First-principles data

Q: What does PBEsol with a finer k-mesh on r²SCAN+rVV10 geometries give for a short-circuited Rh(111)/HfO2(001)/Rh(111) capacitor with a polar Pca2_1 film (MFM stack with abrupt interfaces, single-domain FE of 8 cation layers, FCC rhodium strained to the FE lattice, P counted from nonpolar cubic fluorite) (remark: the same calculation in HSE06 missed its lab check; the electrode is strained by up to 5.8%)?
A: The hole barrier (interface that the polarization points toward) is 1.62 eV.